HSE06 gives an O monovacancy neighboring an O monovacancy in α-quartz germanium dioxide (space group P3_121, No. 152) (charge +1, spin 1/2, about C1 symmetry, nucleus: O with 2 Ge at 1.73 to 1.78 Å, 1.78 Å from the atom with the most spin, the higher in isotropic coupling's size of 2 such) (remark: this charge is never the stable one) an isotropic ¹⁷O hyperfine coupling a of -71.0 MHz, an axial ¹⁷O hyperfine coupling b (A∥ = a + 2b) of -8.31 MHz, a quadrupole coupling eQVzz/h of ¹⁷O of -7.54 MHz, a field-gradient asymmetry η of 0.58, a net spin on the atom (in its Voronoi cell) of 0.051 electrons and a net s spin on the atom (in its PAW sphere) of 0.008 electrons.

r2SCAN gives rock salt Al0.75Sc0.25N with compensating vacancies on 4.17% of the cation sites and compensating vacancies on 4.17% of the N sites (stress-free, one quasi-random Al34Sc12N46 cell) (remark: the same calculation in r2SCAN+rVV10 missed its lab check) an energy relative to the wurtzite phase of 131.9 meV per formula unit.

PBEsol + Landauer transport predicts that the Σ9 (111)/(-1-15)[1-10] asymmetric tilt grain boundary in L12 Al3Sc (remark: the same calculation in r2SCAN missed its lab check on pure metals' clean boundaries) has a specific resistance of 1.97 fΩ m², a mean electron reflection probability (incident from the (111) grain) of 51.1 %, a mean electron reflection probability (incident from the (-1-15) grain) of 54.0 % and a Landauer conductance per area of 0.2672 ×10¹⁵ S/m².

HISS predicts that interstitial H near the interface of SiO2 on Si0.75Ge0.25(001) strained to Si (1.9 Å into the amorphous SiO2 from interface 2, bonded to 1 O at charge +1, bonded to 1 Si at charge -1, Fermi level at the VBM of Si0.75Ge0.25, against H2 molecules) (remark: one site in one model; a lower state of another sort isn't counted; the H stays a proton, with its electrons on the stack's own atoms; not checked against measurements) has a formation energy (charge 0) of 1.57 eV.

LAK on r²SCAN geometries gives an O atom (bonded to 3 Zn; 3.39 Å from the defect) at an O vacancy holding two H (charge 0; as two H on metals; the missing O was bonded to 2 Ga and 1 Zn; nearest metals Zn at 1.8 Å, Ga at 2.0 Å, Ga at 2.2 Å, In at 3.6 Å and Zn at 3.7 Å) in amorphous InGaZnO4 cooled from the melt at 270 K/ps (remark: such values missed their lab check; a learned potential made the glass; includes a lasting rearrangement of the glass) a quadrupole coupling C_Q of ¹⁷O of 5.40 MHz.

ωB97M-V/SMD//B3LYP-D4 gives the aqueous oxidation of the Si-H bond of Si(OH)-H on an edge of a ten-atom cage cut from silicon and capped with H, as on a (100) face (a cluster model of silicon) by HO2⁻ (stepwise oxidation mechanism, 3 additional explicit waters, etchant concentration 1 mol/L) (remark: this method missed its lab check) a Gibbs energy of the reactant complex relative to the separated reactants (25 °C) of -12.2 kJ/mol, a Gibbs energy of the first transition state relative to the separated reactants (Si-O forms, 25 °C) of 17.5 kJ/mol, a Gibbs energy of the intermediate relative to the separated reactants (adduct, 25 °C) of -2.3 kJ/mol and a Gibbs energy of the product complex relative to the separated reactants (25 °C) of -451.5 kJ/mol.

rev-vdW-DF2//r²SCAN+rVV10 gives Nb(NtBu)(NEt2)3 adsorbed on α-cristobalite SiO2(101) with 4.9 single silanols per nm² (intact molecule, surface coverage 0.61 nm^-2) (remark: the same calculation in r2SCAN+rVV10 missed its lab check; at best metastable, as a reacted form is lower in r2SCAN+rVV10) an adsorption energy (negative if bound) of -1.03 eV.

r2SCAN gives an O atom (bonded to 1 In, 1 Ga and 1 Zn; 3.43 Å from the defect) at an O vacancy holding one H (charge -1; as H on metal; the missing O was bonded to 2 In and 1 Ga; nearest metals Ga at 1.6 Å, In at 1.9 Å, In at 2.3 Å, In at 3.2 Å and Zn at 3.3 Å) in a-InGaZnO (In:Ga:Zn = 1:2:1) (remark: not checked against measurements; a learned potential made the glass; metals trap two of the electrons, and in HSE06 such forms are almost never as stable as charge +1; without the cell's charged background, about 0.2 eV higher per unit of positive charge; with the core hole its sign may differ) an initial-state O 1s binding-energy shift (relative to its element's mean in the defect-free film) of -0.01 eV and an initial-state O 1s binding-energy shift (relative to the same atom without the defect) of -0.01 eV.

HSE06 ΔSCF predicts that an Al atom (bonded to 4 O at 1.73 to 1.80 Å; 4.6 Å into the amorphous Al2O3 from the interface at the Ga face (0001) of Al0.25Ga0.75N) in a stack of Al2O3/Al0.25Ga0.75N(0001) (remark: atoms' shifts narrowly missed their lab check; one small model of the interface; the glass has partly ordered; the frozen core made Al's shifts 12% off in test molecules; includes this model's interface dipole) has a core-level Al 2p binding-energy shift (relative to the mean line inside the Al0.25Ga0.75N) of 1.24 eV.

RPBE//rev-vdW-DF2 gives the reaction Mo(NH2)(CO)2* → Mo(CO)2* + NH2* on Mo/N-terminated β-Mo2N(001) (remark: the surface itself rearranges) an activation barrier from the adsorbed reactant of 1.68 eV.

PBEsol on rescaled r²SCAN geometries gives a substrate-free layer, 0.84 nm thick, parallel to the (001) plane of nickel monosilicide (NiSi) (space group Pnma, No. 62) (12-atomic-layer slab, Si-terminated on both sides, unrelaxed spacing of 0.59 Å to the subsurface Ni layer, ordered Cl adlayer of 5.9 atoms/nm² on the top surface) (remark: not checked against measurements) an adsorption energy per Cl atom (against ½ Cl2, negative if bound, without zero-point energy) of -2.27 eV.

r2SCAN gives silver at the Σ9 (114)[1-10] symmetric tilt grain boundary in fcc copper (on a Cu site at a distance of 3.6 Å from the grain boundary plane, 1 solute atom per 1.08 nm² of boundary) (remark: this method missed its lab check) a segregation energy from a substitutional site in bulk Cu (negative if bound) of -0.15 eV.